[r²SCAN+rVV10 with HSE06 band edges] tetragonal BaTe2(100)/orthorhombic Te2SO7(010) heterojunction: valence band offset ΔEv (positive if lower in Te2SO7) = 4.25 eV, conduction band offset ΔEc (positive if lower in Te2SO7) = 0.51 eV
[r²SCAN+rVV10 with HSE06 band edges] trigonal HfS2(0001)/orthorhombic ZnSiN2(100) heterojunction: valence band offset ΔEv (positive if lower in ZnSiN2) = 0.27 eV, conduction band offset ΔEc (positive if lower in ZnSiN2) = -2.76 eV
[r²SCAN+rVV10 with dielectric-dependent hybrid r²SCAN band edges] F-43m AlP(110) on P-4m2 InGaP2(100) [zincblende (110)], fit 2 (remark: not checked against measurements): valence band offset ΔEv (positive if lower in InGaP2) = -0.92 eV, conduction band offset ΔEc (positive if lower in InGaP2) = -0.27 eV
[r²SCAN+rVV10 with HSE06 band edges] Fm-3m MgO(100) on Fd-3m Si(100): valence band offset ΔEv (positive if lower in Si) = -3.72 eV, conduction band offset ΔEc (positive if lower in Si) = 1.86 eV
[r²SCAN+rVV10 with HSE06 band edges] rhombohedral Ba2NF(10-14)/trigonal Ce2N2Se(01-11) heterojunction: valence band offset ΔEv (positive if lower in Ce2N2Se) = 0.16 eV, conduction band offset ΔEc (positive if lower in Ce2N2Se) = 0.12 eV
[r²SCAN+rVV10 with dielectric-dependent hybrid r²SCAN band edges] tetragonal MgSiAs2(101)/tetragonal CdGeAs2(101) heterojunction, fit 2 (remark: not checked against measurements): valence band offset ΔEv (positive if lower in CdGeAs2) = -0.71 eV, conduction band offset ΔEc (positive if lower in CdGeAs2) = 0.81 eV
[r²SCAN+rVV10 with HSE06 band edges] cubic InAs(111)A/rhombohedral Cs2O(0001) heterojunction: valence band offset ΔEv (positive if lower in Cs2O) = -0.39 eV, conduction band offset ΔEc (positive if lower in Cs2O) = -2.36 eV
[r²SCAN+rVV10 with HSE06 band edges] cubic AlAs(110)/cubic InP(110) heterojunction: valence band offset ΔEv (positive if lower in InP) = -0.20 eV
[r²SCAN+rVV10 with HSE06 band edges] Fm-3m CaF2(110) on Ia-3 Gd2O3(110) (remark: 4f levels left out): valence band offset ΔEv (positive if lower in Gd2O3) = -3.03 eV, conduction band offset ΔEc (positive if lower in Gd2O3) = 1.07 eV
[r²SCAN+rVV10 with HSE06 band edges] rhombohedral InF3(01-12)/orthorhombic MgNb2O6(100) heterojunction: valence band offset ΔEv (positive if lower in MgNb2O6) = -3.28 eV, conduction band offset ΔEc (positive if lower in MgNb2O6) = -2.02 eV
[r²SCAN+rVV10 with HSE06 band edges] I4mm BaSrTi2O6(110) [perovskite (100)] on Cmcm Sr3Sn2O7(100): valence band offset ΔEv (positive if lower in Sr3Sn2O7) = 0.40 eV, conduction band offset ΔEc (positive if lower in Sr3Sn2O7) = -0.43 eV
[r²SCAN+rVV10 with HSE06 band edges] P-4m2 InGaSb2(001) [zincblende (100)] on P42/mmc PtS(110): valence band offset ΔEv (positive if lower in PtS) = 0.76 eV, conduction band offset ΔEc (positive if lower in PtS) = -0.69 eV